DFT results

| Crystal | System | Theory | Remark | Result |
|---|---|---|---|---|
| amorphous In-Ga oxide (In:Ga = 2:1) | In atom (bonded to 6 O at 2.08 to 2.47 Å), defect-free, quenched sample 4 | r2SCAN meta-GGA | such values missed their lab check, which had only other elements; a learned potential made the glass; the sign means little, as η is near 1 | nuclear quadrupole interaction constant C_Q(¹¹⁵In) 276 MHz; electric-field-gradient (EFG) asymmetry η 0.92 |
| amorphous In-Zn mixed oxide with a molar In-to-Zn ratio of 5:1 | In atom (bonded to 5 O; 2.69 Å from the defect) at an O vacancy holding two H (charge +2; as one H on metal and a hydroxyl; the missing O was bonded to 2 In and 1 Zn; nearest metals Zn at 1.9 Å, In at 2.3 Å, In at 2.5 Å, Zn at 2.7 Å and In at 3.4 Å) | HSE06 on r2SCAN geometries | such values missed their lab check, which had only other elements; a learned potential made the glass | nuclear quadrupole interaction constant C_Q(¹¹⁵In) 311 MHz |
| a-In–Ga–Zn–O with cation ratio In:Ga:Zn = 10:1:1 | In atom (with a share of the trapped electrons; neighbours O at 2.17, 2.20, 2.25 and 2.27 Å; nearest metal In at 2.98 Å; 1.91 Å from the defect) at an O vacancy holding one H (charge -1; as H on metal; the missing O was bonded to 4 In; nearest metals In at 1.7 Å, In at 1.9 Å, In at 2.6 Å, In at 2.6 Å and In at 4.0 Å) | r2SCAN meta-GGA | such values missed their lab check, which had only other elements; a learned potential made the glass; it may ionize in a larger cell; metals trap two of the electrons, and in HSE06 such forms are almost never as stable as charge +1 | nuclear quadrupole interaction constant C_Q(¹¹⁵In) 124 MHz; electric-field-gradient (EFG) asymmetry η 0.45 |
| amorphous In-Ga mixed oxide with a molar In-to-Ga ratio of 3:1 | In atom (bonded to 5 O; 3.89 Å from the defect) at interstitial H (charge -1; as a hydroxyl; nearest metals Ga at 2.3 Å, In at 2.4 Å, Ga at 2.6 Å, In at 2.6 Å and In at 3.4 Å) | r2SCAN meta-GGA | such values missed their lab check, which had only other elements; a learned potential made the glass; it may ionize in a larger cell; metals trap two of the electrons, and in HSE06 such forms are almost never as stable as charge +1 | nuclear quadrupole interaction constant C_Q(¹¹⁵In) -111 MHz; electric-field-gradient (EFG) asymmetry η 0.18 |
| amorphous In-Ga-Zn oxide (In:Ga:Zn = 3:2:1) | In atom (bonded to 5 O and 1 H; to 6 O without the defect; 2.24 Å from the defect) at an O vacancy holding one H (charge +1; as H on metal; the missing O was bonded to 4 In; nearest metals In at 2.0 Å, In at 2.2 Å, In at 2.2 Å, In at 2.3 Å and Ga at 3.3 Å) | r2SCAN meta-GGA | such values missed their lab check, which had only other elements; a learned potential made the glass | nuclear quadrupole interaction constant C_Q(¹¹⁵In) 334 MHz; electric-field-gradient (EFG) asymmetry η 0.73 |
| amorphous In-Zn oxide (In:Zn = 2:1) | In atom (neighbours O at 2.03, 2.09, 2.13, 2.29 and 2.35 Å; nearest metal In at 3.13 Å; 2.31 Å from the defect) at an O vacancy (charge +2; the missing O was bonded to 3 In; nearest metals In at 2.0 Å, In at 2.3 Å, Zn at 3.3 Å, In at 3.3 Å and In at 3.6 Å) | LAK on r2SCAN geometries | such values missed their lab check, which had only other elements; a learned potential made the glass; the structure isn't a minimum in HSE06; includes a lasting rearrangement of the glass | nuclear quadrupole interaction constant C_Q(¹¹⁵In) 412 MHz; electric-field-gradient (EFG) asymmetry η 0.66 |
| amorphous-phase In2O3 | In atom (bonded to 6 O; 3.95 Å from the defect) at an O vacancy holding one H (charge +1; as H on metal; the missing O was bonded to 4 In; nearest metals In at 2.1 Å, In at 2.1 Å, In at 2.4 Å, In at 2.5 Å and In at 3.5 Å) | r2SCAN meta-GGA | such values missed their lab check, which had only other elements; a learned potential made the glass | nuclear quadrupole interaction constant C_Q(¹¹⁵In) -97 MHz; electric-field-gradient (EFG) asymmetry η 0.49 |
| amorphous In-Zn mixed oxide with a molar In-to-Zn ratio of 1:1 | In atom (bonded to 5 O; 2.95 Å from the defect) at interstitial H (charge +1; as a hydroxyl; nearest metals Zn at 2.3 Å, Zn at 2.3 Å, Zn at 2.6 Å, Zn at 2.9 Å and In at 3.0 Å) | r2SCAN meta-GGA | such values missed their lab check, which had only other elements; a learned potential made the glass; the sign means little, as η is near 1 | nuclear quadrupole interaction constant C_Q(¹¹⁵In) 181 MHz; electric-field-gradient (EFG) asymmetry η 0.91 |
| a-In–Ga–Zn–O with cation ratio In:Ga:Zn = 4:1:1 | In atom (bonded to 5 O; to 4 O without the defect; 2.83 Å from the defect) at interstitial H (charge +1; as a hydroxyl; nearest metals In at 2.5 Å, Zn at 2.5 Å, In at 2.6 Å, In at 2.8 Å and In at 3.0 Å) | LAK on r2SCAN geometries | such values missed their lab check, which had only other elements; a learned potential made the glass | nuclear quadrupole interaction constant C_Q(¹¹⁵In) -268 MHz |
| a-In–Ga–Zn–O with cation ratio In:Ga:Zn = 3:1:1 | In atom (bonded to 5 O; 2.67 Å from the defect) at an O vacancy holding two H (charge +2; as one H on metal and a hydroxyl; the missing O was bonded to 1 In and 2 Ga; nearest metals Ga at 1.9 Å, Ga at 2.2 Å, In at 2.8 Å, In at 3.4 Å and In at 3.5 Å) | HSE06 on r2SCAN geometries | such values missed their lab check, which had only other elements; a learned potential made the glass | nuclear quadrupole interaction constant C_Q(¹¹⁵In) -290 MHz |
| amorphous In-Ga mixed oxide with a molar In-to-Ga ratio of 1:1 | In atom (bonded to 5 O; 2.93 Å from the defect) at an O vacancy (charge +2; the missing O was bonded to 3 In; nearest metals In at 2.7 Å, In at 2.7 Å, Ga at 2.8 Å, In at 2.9 Å and In at 3.2 Å) | r2SCAN meta-GGA | such values missed their lab check, which had only other elements; a learned potential made the glass | nuclear quadrupole interaction constant C_Q(¹¹⁵In) 260 MHz; electric-field-gradient (EFG) asymmetry η 0.74 |
| a-In–Ga–Zn–O with cation ratio In:Ga:Zn = 2:1:3 | In atom (neighbours O at 2.01, 2.09, 2.09 and 2.11 Å; nearest metal In at 3.11 Å; 2.25 Å from the defect) at an O vacancy (charge +2; the missing O was bonded to 2 In and 2 Zn; nearest metals Zn at 2.1 Å, In at 2.3 Å, In at 2.3 Å, Zn at 2.4 Å and Zn at 3.5 Å) | LAK on r2SCAN geometries | such values missed their lab check, which had only other elements; a learned potential made the glass | nuclear quadrupole interaction constant C_Q(¹¹⁵In) 338 MHz; electric-field-gradient (EFG) asymmetry η 0.76 |